Simulation summary

rhombohedral In7As4Sb3 (R3), Ge substituting for As (site 2 of 2), 1 of 8 replaced by r²SCAN => unit-cell parameter a 11.76 Å, lattice constant c 10.95 Å, average bond length at the dopant site (4 nearest neighbors) 2.619 Å, ΔV/V (per-atom volumes) -0.051 %